Calculated properties

r2SCAN meta-GGA run on trigonal Ga₂Au₂ScCa (P3̄m1, No. 164) finished: per-atom electron population of the occupied Ga(4p) states = 2.8, band center ε_4p − E_F of occupied Ga states = -2.59 eV
r2SCAN meta-GGA run on orthorhombic RuUB₄ (Cmmm, No. 65) finished: per-atom electron population of the occupied B(2p) states = 2.3, band center ε_2p − E_F of occupied B states = -4.82 eV
r2SCAN meta-GGA run on monoclinic Sn₂GaIn₂ (C2/m, No. 12) finished: per-atom electron population of the occupied In(5s) states = 1.4, band center ε_5s − E_F of occupied In states = -4.42 eV, per-atom electron population of the occupied In(5p) states = 1.6, band center ε_5p − E_F of occupied In states = -3.91 eV, per-atom electron population of the occupied Ga(4s) states = 1.3, band center ε_4s − E_F of occupied Ga states = -5.38 eV
r2SCAN meta-GGA run on TlAgPuS3 (Cmcm) finished: per-atom electron population of the occupied Tl(6s) states = 1.9, thallium 6s band centre (filled states only, valence band top at zero) = -4.43 eV, per-atom electron population of the occupied Tl(6p) states = 0.8, per-atom electron population of the occupied Ag(4d) states = 9.7, silver 4d band centre (filled states only, valence band top at zero) = -3.98 eV, per-atom electron population of the occupied Pu(6d) states = 2.4
r2SCAN meta-GGA run on tetragonal Ir₂RuNi (P4/mmm, No. 123) finished: per-atom electron population of the occupied Ni(3d) states = 8.7, band center ε_3d − E_F of occupied Ni states = -2.12 eV, per-atom electron population of the occupied Ru(4d) states = 7.1, band center ε_4d − E_F of occupied Ru states = -3.46 eV, per-atom electron population of the occupied Ir(5d) states = 7.9, band center ε_5d − E_F of occupied Ir states = -3.67 eV
r2SCAN meta-GGA run on Th11Ru12C18 (I-43m) finished: per-atom electron population of the occupied Th(6d) states = 2.5, band center ε_6d − E_F of occupied Th states = -3.36 eV, per-atom electron population of the occupied Th(5f) states = 0.6, band center ε_5f − E_F of occupied Th states = -2.28 eV, per-atom electron population of the occupied Ru(4d) states = 7.0, band center ε_4d − E_F of occupied Ru states = -3.23 eV
r2SCAN meta-GGA run on tetragonal Co₂Y₂B₂CN (P4mm, No. 99) finished: per-atom electron population of the occupied Y(4d) states = 1.8, band center ε_4d − E_F of occupied Y states = -3.36 eV, per-atom electron population of the occupied Co(3d) states = 7.8, band center ε_3d − E_F of occupied Co states = -1.90 eV, per-atom electron population of the occupied B(2p) states = 2.4, band center ε_2p − E_F of occupied B states = -4.21 eV
r2SCAN+U run on tetragonal PuRb₂O₄ (I4/mmm, No. 139) finished: per-atom electron population of the occupied Rb(4p) states = 5.9, rubidium 4p band centre (filled states only, valence band top at zero) = -10.06 eV, per-atom electron population of the occupied Pu(6d) states = 1.7, plutonium 6d band centre (filled states only, valence band top at zero) = -3.56 eV, per-atom electron population of the occupied Pu(5f) states = 4.7, plutonium 5f band centre (filled states only, valence band top at zero) = -2.17 eV
r2SCAN meta-GGA run on body-centered tetragonal In finished: per-atom electron population of the occupied In(5s) states = 1.3, band center ε_5s − E_F of occupied In states = -4.48 eV, per-atom electron population of the occupied In(5p) states = 1.7, band center ε_5p − E_F of occupied In states = -3.64 eV
r2SCAN meta-GGA run on orthorhombic Sn₂PdSr (Cmcm, No. 63) finished: per-atom electron population of the occupied Pd(4d) states = 9.4, band center ε_4d − E_F of occupied Pd states = -3.33 eV, per-atom electron population of the occupied Sn(5s) states = 1.5, band center ε_5s − E_F of occupied Sn states = -7.44 eV, per-atom electron population of the occupied Sn(5p) states = 3.0, band center ε_5p − E_F of occupied Sn states = -2.55 eV
r2SCAN meta-GGA run on tetragonal GaVAsO (P4/nmm, No. 129) finished: per-atom electron population of the occupied As(4s) states = 1.5, band center ε_4s − E_F of occupied As states = -11.83 eV, per-atom electron population of the occupied As(4p) states = 3.5, band center ε_4p − E_F of occupied As states = -4.28 eV, per-atom electron population of the occupied O(2p) states = 5.1, band center ε_2p − E_F of occupied O states = -5.62 eV
r2SCAN meta-GGA run on orthorhombic Au₃AgLa₂ (Fmmm, No. 69) finished: per-atom electron population of the occupied La(5d) states = 2.2, band center ε_5d − E_F of occupied La states = -2.58 eV, per-atom electron population of the occupied La(4f) states = 0.2, band center ε_4f − E_F of occupied La states = -2.17 eV, per-atom electron population of the occupied Ag(4d) states = 9.8, band center ε_4d − E_F of occupied Ag states = -5.08 eV
r2SCAN meta-GGA run on RuMo2S4 (P-1) finished: per-atom electron population of the occupied Ru(4d) states = 6.9, ruthenium 4d band centre (filled states only, valence band top at zero) = -3.19 eV, per-atom electron population of the occupied Mo(4d) states = 5.1, molybdenum 4d band centre (filled states only, valence band top at zero) = -3.15 eV, per-atom electron population of the occupied S(3p) states = 4.4, sulfur 3p band centre (filled states only, valence band top at zero) = -3.62 eV
r2SCAN meta-GGA run on tetragonal Co₉WNb₂ (P4/mmm, No. 123) finished: per-atom electron population of the occupied Nb(4d) states = 4.4, band center ε_4d − E_F of occupied Nb states = -3.31 eV, per-atom electron population of the occupied W(5d) states = 5.0, band center ε_5d − E_F of occupied W states = -3.76 eV, per-atom electron population of the occupied Co(3d) states = 7.9, band center ε_3d − E_F of occupied Co states = -1.99 eV
r2SCAN meta-GGA run on rhombohedral Zn₁₆NiSc₂ (R3m, No. 160) finished: per-atom electron population of the occupied Sc(3d) states = 2.3, band center ε_3d − E_F of occupied Sc states = -1.54 eV, per-atom electron population of the occupied Ni(3d) states = 9.1, band center ε_3d − E_F of occupied Ni states = -1.52 eV, per-atom electron population of the occupied Zn(3d) states = 10, band center ε_3d − E_F of occupied Zn states = -7.78 eV
r2SCAN meta-GGA run on cubic AuPdHfSc (F4̄3m, No. 216) finished: per-atom electron population of the occupied Au(5d) states = 9.5, band center ε_5d − E_F of occupied Au states = -5.65 eV
r2SCAN+U run on Mn3PaO6 (P1) finished: per-atom electron population of the occupied O(2p) states = 4.9, oxygen 2p band centre (filled states only, valence band top at zero) = -3.50 eV
r2SCAN meta-GGA run on tetragonal Zn₂PbBaF₈ (I4̄, No. 82) finished: per-atom electron population of the occupied Ba(5p) states = 5.9, barium 5p band centre (filled states only, valence band top at zero) = -9.28 eV, per-atom electron population of the occupied Pb(6s) states = 1.9, lead 6s band centre (filled states only, valence band top at zero) = -4.04 eV, per-atom electron population of the occupied Pb(6p) states = 0.6, lead 6p band centre (filled states only, valence band top at zero) = -3.23 eV
r2SCAN+rVV10 run on PdV2Se2S4 (C2/m) finished: per-atom electron population of the occupied S(3p) states = 4.4, band center ε_3p − E_F of occupied S states = -3.59 eV
r2SCAN meta-GGA run on orthorhombic Sn₈Mg₃Ba₃ (Immm, No. 71) finished: per-atom electron population of the occupied Ba(5p) states = 6.0, band center ε_5p − E_F of occupied Ba states = -14.18 eV, per-atom electron population of the occupied Sn(5s) states = 1.6, band center ε_5s − E_F of occupied Sn states = -7.27 eV, per-atom electron population of the occupied Sn(5p) states = 3.2, band center ε_5p − E_F of occupied Sn states = -2.49 eV
r2SCAN meta-GGA run on monoclinic CrCmO₄Cl (C2/m, No. 12) finished: per-atom electron population of the occupied Cl(3p) states = 5.4, chlorine 3p band centre (filled states only, valence band top at zero) = -1.22 eV, per-atom electron population of the occupied O(2p) states = 4.6, oxygen 2p band centre (filled states only, valence band top at zero) = -3.20 eV
r2SCAN+rVV10 run on C28H32MnN10O8 (P-1) finished: per-atom electron population of the occupied Mn(3d) states = 5.2, manganese 3d band centre (filled states only, valence band top at zero) = -1.90 eV, per-atom electron population of the occupied C(2p) states = 2.8, carbon 2p band centre (filled states only, valence band top at zero) = -6.39 eV, per-atom electron population of the occupied O(2p) states = 4.5, oxygen 2p band centre (filled states only, valence band top at zero) = -5.16 eV
r2SCAN meta-GGA run on Pd2Pt2Au3 (C2/m) finished: per-atom electron population of the occupied Pd(4d) states = 9.3, band center ε_4d − E_F of occupied Pd states = -2.30 eV, per-atom electron population of the occupied Pt(5d) states = 9.1, band center ε_5d − E_F of occupied Pt states = -2.65 eV, per-atom electron population of the occupied Au(5d) states = 9.7, band center ε_5d − E_F of occupied Au states = -4.11 eV
r2SCAN meta-GGA run on monoclinic Al₃Pd₂Sr₂ (C2/m, No. 12) finished: per-atom electron population of the occupied Pd(4d) states = 9.4, band center ε_4d − E_F of occupied Pd states = -3.58 eV, per-atom electron population of the occupied Al(3p) states = 2.5, band center ε_3p − E_F of occupied Al states = -2.56 eV